| formula | symmetry | method | E_form [eV/atom] |
|---|---|---|---|
| Y2IrSn2 intermetallic | C2/m, no. 12 | r²SCAN | -0.89 |